r2SCAN+rVV10 predicts that La2SiO4I2 (P-1) has a number of 5d electrons per lanthanum atom in filled states of 1.2, a barycentre of the filled part of the La 5d band referenced to the valence band edge Ev of -3.37 eV, a number of 4f electrons per lanthanum atom in filled states of 0.2, a barycentre of the filled part of the La 4f band referenced to the valence band edge Ev of -2.49 eV, a number of 3p electrons per silicon atom in filled states of 0.8 and a barycentre of the filled part of the Si 3p band referenced to the valence band edge Ev of -5.22 eV. DFT (r2SCAN) gives La2PtAgZn (P21/m) an optical absorption per unit volume of a small spherical particle in water between 400 and 700 nm of 24 μm²/μm³ and an optical absorption per unit volume of a small spherical particle in water between 700 and 1350 nm of 5.4 μm²/μm³.